First-principles data

* monoclinic ZrO₂, Te substitutional on O (Te_O), charge +1, spin 1/2, on the O site with 3 Zr at a mean 2.09 Å, about C1 symmetry, nucleus: O with 3 Zr at 2.05 to 2.18 Å, 3.24 Å from the atom with the most spin: hybrid DFT (HSE06) (remark: this charge is never the stable one) isotropic ¹⁷O hyperfine constant A_iso -5.74 MHz, ¹⁷O anisotropic hfi parameter (A∥ − a)/2 -2.64 MHz, e²qQ/h for ¹⁷O -0.83 MHz, EFG asymmetry parameter η 0.52, Voronoi spin population of the atom 0.027 electrons, l = 0 projected spin population in the atom's PAW sphere 0.001 electrons
* monoclinic HfO₂, Li–Mg defect pair (Liᵢ–Mg_Hf), charge 0, spin 1/2, about C1 symmetry, nucleus: O with 1 Li at 1.97 Å and 3 Hf at 2.08 to 2.25 Å, 2.63 Å from the atom with the most spin: hybrid DFT (HSE06) (remark: this charge is never the stable one) isotropic ¹⁷O hyperfine constant A_iso -12.5 MHz, ¹⁷O anisotropic hfi parameter (A∥ − a)/2 -9.80 MHz, Voronoi spin population of the atom 0.056 electrons, l = 0 projected spin population in the atom's PAW sphere 0.002 electrons, p-orbital spin population in the atom's PAW sphere 0.050 electrons